r2SCAN run on monoclinic Sn₂AlCa₂ [C2/m] finished: number of electrons in occupied 3p states per Al atom = 2.3, E_F-referenced center of mass of the occupied Al 3p partial DOS = -3.62 eV, number of electrons in occupied 5s states per Sn atom = 1.5, E_F-referenced center of mass of the occupied Sn 5s partial DOS = -7.47 eV, number of electrons in occupied 5p states per Sn atom = 3.5, E_F-referenced center of mass of the occupied Sn 5p partial DOS = -2.47 eV
r2SCAN run on monoclinic ZnOsTh₂ [P2₁/m] finished: number of electrons in occupied 3d states per Zn atom = 9.9, E_F-referenced center of mass of the occupied Zn 3d partial DOS = -7.48 eV
r2SCAN run on Bi2ZnO6 [P42/mnm] finished: bismuth electric field gradient (V_zz) = -12.8 ×10²¹ V/m², EFG asymmetry (Bi) = 0.79, abs(C_Q) for Bi = 130 MHz, highest nuclear quadrupole resonance frequency of bismuth = 20.6 MHz, zinc electric field gradient (V_zz) = 1.72 ×10²¹ V/m², EFG asymmetry (Zn) = 0.37
r2SCAN + SOC run on monoclinic Tl₅FrF₆ [C2/m] finished: r2SCAN band gap with spin-orbit coupling = 3.17 eV